crystal	symmetry	system	functional	remark	result
orthorhombic Ta$_2$MoVS$_8$	Pmm2	-	r²SCAN	-	density of states within about 0.4 eV of the Fermi energy 0.318 states/eV per atom; electron spin polarization in an energy window around E$_F$ -10.91 %; largest atomic spin magnetic moment 1.300 μB
trigonal TiMnTe$_4$	P$\bar{3}$m1	neutral Mn vacancy defect (v$_{\mathrm{Mn}}$), 24-atom cell, from the pure elements	r²SCAN	doubtful: it includes the strain energy of another functional's geometry	formation enthalpy 2.63 eV